Calculated properties

PBEsol + defect scattering theory run on CoSi2 (space group Fm-3m), interstitial Cu (remark: not checked against measurements) finished: Δρ_0/c in the dilute limit = 7.17 μΩ cm per at.%
B3LYP-D4/C-PCM with 12 explicit outer waters run on aqueous [Ga(C2H3O2)2(H2O)4]⁺, octahedral, singlet, ligand bound by 2 carboxyl O; ligand, in any protonation state: acetate finished: average distance from gallium to the coordinated carboxyl oxygen = 1.974 Å, mean gallium–oxygen distance for inner-sphere water ligands = 2.009 Å, hydrogen-bond number N_HB (donor: solute, acceptor: outer waters) = 6, number of H-bonds accepted by the solute from the outer waters = 3
LAK on r²SCAN geometries run on amorphous oxide of In and Zn in the atomic ratio 1:3, O atom (bonded to 2 In and 2 Zn; 3.72 Å from the defect) at interstitial H (charge -1; as a hydroxyl; nearest metals Zn at 2.3 Å, Zn at 2.3 Å, Zn at 2.4 Å, Zn at 2.5 Å and Zn at 2.7 Å) (remark: such values missed their lab check; a learned potential made the glass; it may ionize in a larger cell; metals trap two of the electrons, and in HSE06 such forms are almost never as stable as charge +1; includes a lasting rearrangement of the glass) finished: C_Q (e²qQ/h) of ¹⁷O = -3.35 MHz
HSE06 on r²SCAN geometries run on non-crystalline InGaZnO4, O atom (neighbours Zn at 1.95 Å (which has 4 O), In at 2.07 Å (5 O), In at 2.12 Å (6 O); 2.51 Å from the defect) at interstitial H (charge -1; as H on metal; nearest metals Zn at 1.7 Å, Zn at 1.8 Å, In at 2.2 Å, Zn at 2.5 Å and In at 3.2 Å) (remark: such values missed their lab check; a learned potential made the glass; usually not the lowest form at this charge) finished: C_Q (e²qQ/h) of ¹⁷O = 5.30 MHz, η (EFG) = 0.56
HSE06 hybrid DFT run on As vacancy near where Al2O3 meets the cation-terminated (001) face of In0.5Ga0.5As, In0.5Ga0.5As side of interface 2 between the lower cation-terminated In0.5Ga0.5As(001) surface and Al2O3, depth 4.8 Å, site bonded to 2 Ga and 2 In (remark: one site in one model) finished: total spin magnetisation in charge state +3 = 0.00 μ_B, shortest interatomic distance across the vacant site, Ga-In, for charge state q = +3 = 5.06 Å
HISS run on O vacancy near the interface of monoclinic HfO2 with its (001) face on amorphous SiO2, 2.5 Å into the monoclinic HfO2 from interface 1, total charge +1, reaction: H in the O vacancy → the vacancy + H on a nearby anion (remark: one path at one site in one model; not checked against measurements) finished: energy barrier from the initial state to the transition state = 3.26 eV, E_TS − E_FS = 0.98 eV, energy change of the reaction (products minus reactants) = 2.28 eV
r²SCAN + dilute-defect thermodynamics run on rhodium aluminide (RhAl) (space group Pm-3m), Al monovacancy (remark: not checked against measurements) finished: effective defect formation energy in the stoichiometric compound at low temperature = 0.82 eV
CCSD(T)//ωB97X-D3(BJ) run on gaseous SiMe(NH2)3, name: triamino(methyl)silane (remark: not checked against measurements) finished: IE_v = 9.21 eV, IE_ad = 8.60 eV
r²SCAN-D4//ωB97X-D3(BJ) run on dissociation of an isolated AlHBr molecule into AlBr and H⁻ upon capture of a free electron (remark: not checked against measurements) finished: 0 K thermochemical threshold energy = 1.08 eV
harmonic transition-state theory on optB88-vdW//rev-vdW-DF2 run on the reaction Ru(PhEt)(chd)* → Ru(cyclo[C(CH2CH2)CHCHCHCHCH])(chd)* + H* on Ru(10-15), PhEt: ethylbenzene, chd: 1,3-cyclohexadiene (remark: the same calculation in rev-vdW-DF2 missed its lab check on barriers) finished: log10 of the fraction of gas-phase collisions with the surface that lead to reaction at 300 °C = 0.0
r2SCAN meta-GGA run on the Σ3 (441)/(225)[1-10] asymmetric tilt grain boundary in rock-salt MgO finished: largest interstitial void radius, measured to the nearest nucleus = 1.98 Å
HSE06//r²SCAN+rVV10 run on HBr-treated bixbyite In2O3(111) (bare before treatment, 3.4 HBr/nm² adsorbed), cell area 1.78 nm² finished: HOMO level of the slab's upper half relative to vacuum = -7.66 eV, local LUMO energy in the slab's upper half (vacuum level as zero) = -5.62 eV
ωB97M-V//r²SCAN+rVV10 with a CCSD(T) cluster correction run on amorphous SiO2 with 4.1 OH per nm², reaction O-H* + SiH3(NSi2H6) → O-SiH2(NSi2H6)* + H2 (first ligand exchange), 1.45 nm² cell (remark: r2SCAN+rVV10 missed its lab check on barriers; one patch of a glass that a learned potential made) finished: forward reaction barrier from the adsorbed state = 1.78 eV, saddle-point energy relative to the separated reactants = 1.01 eV, activation energy of the reverse reaction starting from the adsorbed products = 2.47 eV, ΔE‡_overall, largest rise from any state to a subsequent one, desorption step included = 1.78 eV
RPBE ΔSCF on r²SCAN+rVV10 geometries run on bare Co(0001), W atom (in C5O5W; bonded to 5 C, and to 3 Co of the surface) of reacted W(CO)6 (split into C5O5W (on Co) and CO (on Co)), coverage 1.19 per nm² (remark: its lab check passed, but had no case like this; its calibration, in a metal, may not carry over; other products may be lower; less sure for a transition metal in a compound) finished: Fermi-referenced W 4f7/2 XPS binding energy calibrated to a single measured peak = 30.98 eV
B2GP-PLYP-D3(BJ)//ωB97X-D3(BJ) run on the gas-phase ion-pair formation e⁻ + ZnCl(OH) → ZnCl⁺ + OH⁻ + e⁻ (remark: not checked against measurements) finished: 0 K thermochemical threshold energy = 11.29 eV
DD-PBE0 on HSE06 geometries run on diamond cubic silicon (space group Fd-3m), interstitial As, charge 0, spin 1/2, about Cs symmetry, nucleus: Si with 1 As at 2.27 Å and 3 Si at 2.31 to 2.36 Å, 2.27 Å from the atom with the most spin finished: Voronoi spin population of the atom = 0.015 electrons
r²SCAN+rVV10 run on bare monoclinic ZrO2(-111), Cl atom (bonded to Hf) of intact adsorbed HfCl4, coverage 0.75 per nm² (remark: partly dissociated, with a bond stretched by over 18%) finished: d(Cl–Hf) = 2.34 Å, height above the topmost non-hydrogen atom of the adsorbate-free surface = 3.5 Å
PBEsol ΔSCF on r²SCAN geometries run on a-Al2O3 between two Mo(110) contacts (6.2 extra O/nm²), O atom (bonded to 4 Al at 1.79 to 2.13 Å; 3.4 Å into the amorphous Al2O3 from the electrode's outer plane) in a stack (remark: atoms' shifts narrowly missed their lab check; one small model of the interface; the stack has a lower, rebuilt form; the shift's zero is unsure by a few tenths of an eV) finished: ΔBE(O 1s) vs. the mean in amorphous Al2O3 at 3–5.5 Å from the metal = 0.30 eV, initial-state component of the O 1s BE shift (vs. mean BE 3–5.5 Å from the metal in a-Al2O3) = 0.47 eV, final-state part of the O 1s CLS (vs. a-Al2O3 mean, 3–5.5 Å from the metal) = -0.17 eV
r2SCAN meta-GGA run on amorphous oxide of In and Zn in the atomic ratio 1:5, In atom (with a share of the trapped electrons; neighbours O at 2.13, 2.14, 2.17 and 2.20 Å; nearest metal Zn at 2.68 Å; 2.29 Å from the defect) at an O vacancy (charge 0; the missing O was bonded to 1 In and 4 Zn; nearest metals Zn at 1.7 Å, Zn at 1.7 Å, In at 2.3 Å, Zn at 2.3 Å and Zn at 2.4 Å) (remark: not checked against measurements; a learned potential made the glass; it may ionize in a larger cell; with the core hole its sign may differ) finished: In 1s XPS binding energy shift (initial-state approximation) referenced to the mean of all In sites in the defect-free film = 0.38 eV, In 1s binding energy shift without final-state effects, relative to the same atom in the absence of the defect = 0.01 eV
ωB97M-V/SMD//B3LYP-D4 run on the fifth intermediate in the aqueous cleavage of the Si-N bond of SiF3-N(SiH3)2 (a cluster model of silicon nitride) by H2PO4⁻, 3 further explicit waters, etchant at 1 mol/L, associative path; at this point: adduct finished: Wiberg bond index (WBI) for the Si-N bond to the departing group = 0.41, IAO charge on the central Si atom = 1.91 e, net atomic charge of the leaving N from IAO population analysis = -1.10 e
LC-ωPBE-D3(BJ)/SMD//B3LYP-D4 run on wet-etch step in which aqueous OH⁻ cleaves the SiC or SiCO model cluster Si(CH2SiH3)(OH)2-CH2SiH3 at the Si-C bond, plus 3 explicit H2O, etchant conc. 1 M, proceeding associatively (remark: this method missed its lab check; the change with temperature is unreliable) finished: log10 of the Eyring rate constant per bond (s⁻¹) at 80 °C and 1 M etchant = -6.7
r2SCAN meta-GGA run on ZrO2 in the antipolar Pbca structure with a cation-site Ti doping level of 6.25%, Zr30Ti2O64 SQS supercell, one configuration, matched to the polar phase's (111) plane at -1% biaxial strain, own lowest-energy orientation (remark: not checked against measurements) finished: total energy relative to the ferroelectric orthorhombic (Pca2_1) film = -10.5 meV per formula unit
r2SCAN meta-GGA run on B-doped Si3Ge (P-4m2, 1.5×10²¹ cm⁻³, 4.17% of Si sites substituted), ordered alloy, periodic array of neutral dopants, site beside 4 Si, at the undoped r2SCAN lattice, site symmetry -42m, no spin-orbit coupling (remark: the same calculation in HSE06 missed its lab check; another form is close in energy, and other methods may prefer it) finished: optical effective mass m*_opt (undoped host, rigid bands, same hole concentration) = 0.373 mₑ, rigid-band unscreened plasma energy of the pristine host at equal hole density = 2.36 eV
r²SCAN+rVV10 run on ZrO2:Ge (Pca2₁, Ge on 6.25% of cation sites), (111) film, -1% biaxial strain, Zr30Ge2O64 SQS cell, homogeneous polarization switching via Pbcm with O crossing the cation planes (remark: not checked against measurements) finished: energy barrier for polarization reversal = 133.5 meV per formula unit, reaction energy of polarization switching, E_final − E_initial, without dopant rearrangement = -5.6 meV per formula unit, spontaneous polarisation along c, taken as half the switched charge = 76.0 μC cm⁻², P_s (⊥ film plane) = 45.0 μC cm⁻²
HSE06 hybrid DFT run on C_O with added F near the a-Al2O3/a-InGaZnO4 interface, distance from interface 1 into the amorphous InGaZnO4: 1.2 Å (remark: one site in one model; includes a wider rearrangement of the stack; a nearby site is lower; a lower state of another sort isn't counted; not checked against measurements) finished: E_b (positive if bound) vs. interstitial F 6.3 Å into amorphous InGaZnO4, E_F at the valence band maximum of amorphous InGaZnO4 = -2.52 eV, fluorine binding energy with respect to interstitial F 6.3 Å into amorphous InGaZnO4 (positive = bound), Fermi level in the middle of the amorphous InGaZnO4 band gap = 0.10 eV, binding energy (positive if bound) relative to interstitial F 6.3 Å into the amorphous InGaZnO4, Fermi level at the CBM of amorphous InGaZnO4 = 0.24 eV
r2SCAN meta-GGA run on wurtzite aluminum nitride, complex of a B atom occupying an Al lattice site and an O atom occupying a N lattice site, ground-state configuration in each charge state (remark: not checked against measurements) finished: E(+/0) - E_VBM = 4.09 eV, linear pressure coefficient of ε(+1/0) − E_VBM = 9 meV/GPa, pressure coefficient of the (+1/0) transition level relative to the conduction band, as depth below the CBM = 33 meV/GPa
optB88-vdW//r²SCAN+rVV10 run on amorphous Si3N4 with 4.3 NH2 and 4.3 NH per 100 Å² of surface, MoCl5 adsorbed on a full inhibitor layer of pivalic acid (bound by tBuCOOH + NH2* → C5H9O2* + NH3; 3.4 per nm²), supercell area of 1.16 nm² (remark: not checked against measurements; one patch of a glass that a learned potential made; the slab has a lower form) finished: adsorption energy for molecular (undissociated) adsorption, negative if favourable = -0.70 eV
DFT (PBEsol) run on Hf0.5Zr0.5O2:Ce (6.25 cat%) in the monoclinic P21/c phase, Hf15Zr15Ce2O64 SQS supercell, one configuration, matched to the polar phase's (001) plane at +2% biaxial strain, own lowest-energy orientation (remark: not checked against measurements) finished: calculated band gap E_g (counting any defect levels) = 2.2 eV
harmonic transition-state theory on rev-vdW-DF2 run on reaction Rh(EtCp)(chd)* → Rh(cyclo[CH2CHCHCHCHCH])(EtCp)* + H* on Rh(111), chd: 1,3-cyclohexadiene (remark: this method missed its lab check on barriers) finished: decadic logarithm of the forward rate coefficient in s⁻¹ at 200 °C = 6.1, decadic logarithm of the forward rate coefficient in s⁻¹ at 300 °C = 7.3, decadic logarithm of the forward rate coefficient in s⁻¹ at 400 °C = 8.2, lg(k_rev/s⁻¹) at 300 °C, site-normalised, unit coverages = -13.0, log10 of the fraction of gas-phase collisions with the surface that lead to reaction at 300 °C = 0.0
HSE06-D3//r²SCAN+rVV10 run on O3 adsorbed on hydroxylated monoclinic HfO2(-111), with 2.3 terminal OH, 2.3 bridging OH and 2.3 H2O per nm², coverage 0.76 per nm², intact (remark: not checked against measurements) finished: E_ads (negative for stable adsorption) = -0.37 eV
r²SCAN+rVV10 run on T-phase (P42/nmc) Hf0.5Zr0.5O2 (112) film with 10 layers of metal ions and vacuum on both sides, orientation given in the axes of a 3.6 × 3.6 × 5.2 Å cell, Hf planes alternating with Zr planes, both faces clean (remark: this method missed its lab check; it may have no barrier to the lower form; only metastable) finished: cation layer 1–2 spacing change vs. bulk (layer 1 at surface, avg. of both sides) = -17.6 %, cation layer 2–3 spacing change vs. bulk (layer 1 at surface, avg. of both sides) = 13.3 %, cation layer 3–4 spacing change vs. bulk (layer 1 at surface, avg. of both sides) = -2.9 %, cation layer 4–5 spacing change vs. bulk (layer 1 at surface, avg. of both sides) = 1.4 %, cation layer 5–6 spacing change vs. bulk (layer 1 at surface, avg. of both sides) = 0.1 %
DD-RSH-CAM run on rhombohedral LAO, interstitial Ti (remark: the guest may have taken a host atom's site) finished: nearest-neighbour Ti–O distance, charge state +4 = 1.79 Å